Computed values

Within r2SCANh, MgZn15O16 (space group Cm) is found to have a calculated band gap Eg of 2.31 eV.
Pa2Ir6B (space group Fm-3m) was studied in r2SCAN+rVV10, where its D_calc equals 19.17 g/cm³, its decomposition energy (negative if stable) equals -10 meV atom⁻¹, its E_coh equals 8.12 eV atom⁻¹ and its D(EF) equals 0.46 per eV per atom.
SrIn (space group Fdd2) was studied in r2SCAN+rVV10, where its D_calc equals 4.98 g/cm³, its decomposition energy (negative if stable) equals -27 meV atom⁻¹, its E_coh equals 2.86 eV atom⁻¹ and its D(EF) equals 0.16 per eV per atom.
The (10-11) facet of Ba2TiVS6 (space group P-3m1) was studied in r²SCAN, where its specific surface energy equals 0.35 J/m2.
VCu63 (space group Fm-3m) was studied in r²SCAN, where its calculated band gap Eg equals 0.00 eV.
Within r2SCAN+rVV10, MoAs2Te2O10 (space group C2/c) is found to have a ΔHf of -1.39 eV atom⁻¹.
LaCu5Si3 (space group Cmcm) was studied in r²SCAN, where its G-modulus equals 58 GPa and its Young modulus equals 150 GPa.
Within HSE06, Ba2OSe (space group P4/nmm) is found to have a calculated band gap Eg of 3.03 eV.